Simulation summary

[DFT (PBEsol)] CdNbF6 in Fm-3m, on the lattice of PbNbF6 (remark: doubtful: two programs disagree under PBEsol): average DOS within approximately ±0.2 eV of the Fermi level = 0.930 states/eV per atom
[SOGGA] PdNi₃S₄ in No. 215: average DOS within approximately ±0.2 eV of the Fermi level = 0.887 states/eV per atom
[DFT-LDA] Ti₂Sn in No. 194: average DOS within approximately ±0.2 eV of the Fermi level = 0.605 states/eV per atom
[v2-sregTM] AgCu₃ in No. 12, (001) in-plane biaxial strain of +1.2%: average DOS within approximately ±0.2 eV of the Fermi level = 0.306 states/eV per atom, Fermi velocity averaged over the Fermi surface = 9.933 10⁵ m/s
[HSE06 hybrid DFT] Nb3Al2Mo4 in P-3m1, -3% uniaxial strain along [1-100] (remark: doubtful: the k-mesh, or the interpolation on it, may be too coarse): average DOS within approximately ±0.2 eV of the Fermi level = 0.405 states/eV per atom
[DFT (PBEsol)] Mn₂IrCo₂PdGa₂ in No. 115, (001) plane strained biaxially by +2.4%, remaining dimensions unchanged: average DOS within approximately ±0.2 eV of the Fermi level = 0.373 states/eV per atom, spin polarization near the Fermi level = 61.55 %, max. atomic spin moment ms = 3.280 μ_B, E_strained − E_unstrained = 18.48 meV per atom, average in-plane stress (tensile positive) = 9.352 GPa
[HSE06 hybrid DFT] ZrTi₅AlAs₂ in No. 38: average DOS within approximately ±0.2 eV of the Fermi level = 0.267 states/eV per atom
[r2SCAN meta-GGA] TiNi₆Zn in No. 187: average DOS within approximately ±0.2 eV of the Fermi level = 0.864 states/eV per atom, spin polarization near the Fermi level = -55.59 %, max. atomic spin moment ms = 0.196 μ_B
[r2SCAN meta-GGA] α-Ta2C in P-3m1, +1.12% shear strain between [1-100] and [0001] (remark: doubtful: the k-mesh, or the interpolation on it, may be too coarse): average DOS within approximately ±0.2 eV of the Fermi level = 0.232 states/eV per atom
[r2SCAN meta-GGA] Mg₃Pd₄Ga₂ in No. 164: average DOS within approximately ±0.2 eV of the Fermi level = 0.341 states/eV per atom
[r2SCAN meta-GGA] Ni₂CuIn₅ in No. 44: average DOS within approximately ±0.2 eV of the Fermi level = 0.444 states/eV per atom
[DFT (PBEsol)] iron carbide (Fe₃C) in No. 182, (0001) plane strained biaxially by -2.25%, remaining dimensions unchanged: average DOS within approximately ±0.2 eV of the Fermi level = 0.806 states/eV per atom, spin polarization near the Fermi level = -31.56 %, max. atomic spin moment ms = 1.702 μ_B, magnetocrystalline anisotropy energy (positive for an easy axis) = 0.036 meV per atom, MAE density (easy axis if positive) = 0.627 MJ/m³, orbital moment m_orb of the most strongly magnetic element = 0.037 μ_B [measured: unstrained Fe3C (cementite, Pnma): magnetic anisotropy constant = 0.334 MJ/m³ (single crystal, 5 K, magnetocrystalline anisotropy energy, easy axis c, hard axis a)]
[rev-vdW-DF2] TiMn2Se6 in P-3m1, at 2 GPa: average DOS within approximately ±0.2 eV of the Fermi level = 0.506 states/eV per atom, spin polarization near the Fermi level = -31.03 %, max. atomic spin moment ms = 2.725 μ_B
[HSE06 hybrid DFT] MgZr₄In₅ in No. 123: average DOS within approximately ±0.2 eV of the Fermi level = 0.437 states/eV per atom
[TM] WMo6 in I4/mmm (remark: doubtful): average DOS within approximately ±0.2 eV of the Fermi level = 0.544 states/eV per atom
[vdW-DF3-opt2] Ni₃InSnS₂ in No. 166: average DOS within approximately ±0.2 eV of the Fermi level = 0.522 states/eV per atom